DFT results

DFT (r2SCAN) run on Mg2C (Fm-3m), +2.25% biaxial strain in the (110) plane finished: density = 2.437 g/cm³, average nearest-neighbor distance = 2.349 Å, shortest bond length from Mg to its first coordination sphere = 2.349 Å, longest Mg bond length in the first coordination shell = 2.404 Å, ε_zz (z normal to the (110) plane) = -0.889 % [experiment: unstrained Mg2C (cubic, Fm-3m): density = 2.503 g/cm³]
DFT (r2SCAN) run on Ti3InZn2 (P4/mmm) finished: density = 6.551 g/cm³, average nearest-neighbor distance = 2.765 Å, lattice parameter a = 2.880 Å, lattice parameter c = 11.89 Å, average of the 12 shortest interatomic distances from the Zn site = 2.793 Å
hybrid DFT (HSE06) run on BaCu2SiSe2Te2 (C2) finished: density = 5.264 g/cm³, average nearest-neighbor distance = 2.522 Å, lattice parameter a = 9.525 Å, b lattice parameter = 8.933 Å, lattice parameter c = 6.534 Å, angle between the a and c axes of the conventional cell = 126.8 deg
DFT (r2SCAN) run on Ti4CuAl3 (P4/mmm) finished: density = 4.493 g/cm³, average nearest-neighbor distance = 2.761 Å, lattice parameter a = 2.805 Å, lattice parameter c = 15.78 Å, average of the 8 shortest interatomic distances from the Ti site = 2.783 Å
DFT (r2SCAN) run on Ti2NbMg (P4/mmm) finished: density = 4.747 g/cm³, average nearest-neighbor distance = 2.833 Å, lattice parameter a = 3.317 Å, lattice parameter c = 6.770 Å, average of the 14 shortest interatomic distances from the Mg site = 3.161 Å
DFT (r2SCAN) run on MgV4InN2 (P-6m2) finished: density = 5.962 g/cm³, average nearest-neighbor distance = 2.226 Å, lattice parameter a = 2.958 Å, lattice parameter c = 13.63 Å, average of the 3 shortest interatomic distances from the V site = 1.997 Å
HSE06+D3 run on AuAsS2 (Pm) finished: density = 5.620 g/cm³, average nearest-neighbor distance = 2.211 Å, lattice parameter a = 5.492 Å, b lattice parameter = 3.369 Å, lattice parameter c = 5.714 Å, angle between the a and c axes of the conventional cell = 110.1 deg
DFT (r2SCAN) run on Cs2CaCl4 (I4/mmm) finished: density = 2.966 g/cm³, average nearest-neighbor distance = 2.918 Å, lattice parameter a = 5.379 Å, lattice parameter c = 17.32 Å, average nearest-neighbor distance for chlorine atoms = 2.708 Å
DFT (r2SCAN) run on AuZn4 (I4/mmm) finished: density = 10.12 g/cm³, average nearest-neighbor distance = 2.627 Å, lattice parameter a = 3.355 Å, lattice parameter c = 13.36 Å, mean first-shell distance at the Zn site = 2.876 Å
DFT (r2SCAN) run on TiRh5 (Cmmm) finished: density = 11.20 g/cm³, average nearest-neighbor distance = 2.681 Å, lattice parameter a = 3.800 Å, b lattice parameter = 11.50 Å, lattice parameter c = 3.816 Å, average of the 12 shortest interatomic distances from the Rh site = 2.700 Å
DFT (r2SCAN) run on Ba2Ge (Fm-3m) finished: density = 4.484 g/cm³, average nearest-neighbor distance = 3.469 Å, lattice parameter a = 8.012 Å, average of the 4 shortest interatomic distances from the Ba site = 3.469 Å
DFT (r2SCAN) run on K2Tl3InCl6 (C2) finished: density = 4.341 g/cm³, average nearest-neighbor distance = 3.145 Å, lattice parameter a = 7.792 Å, b lattice parameter = 13.62 Å, lattice parameter c = 7.793 Å, angle between the a and c axes of the conventional cell = 109.6 deg
DFT (r2SCAN) run on Hf3Ir2Cu (P4/mmm) finished: density = 15.85 g/cm³, average nearest-neighbor distance = 2.813 Å, lattice parameter a = 3.281 Å, lattice parameter c = 9.567 Å, average of the 8 shortest interatomic distances from the Ir site = 2.819 Å
DFT (r2SCAN) run on AuPd2 (I4/mmm) (remark: doubtful: two programs disagree under PBEsol) finished: density = 14.33 g/cm³
DFT (r2SCAN) run on NiAl5 (I4/mcm) finished: density = 3.462 g/cm³, average nearest-neighbor distance = 2.517 Å, lattice parameter a = 6.167 Å, lattice parameter c = 9.767 Å, average of the 10 shortest interatomic distances from the Ni site = 2.532 Å
DFT (PBEsol) run on Sc2ZrMg (Pmmm) finished: density = 3.743 g/cm³, average nearest-neighbor distance = 3.116 Å, lattice parameter a = 3.184 Å, b lattice parameter = 4.431 Å, lattice parameter c = 6.459 Å, average of the 12 shortest interatomic distances from the Mg site = 3.209 Å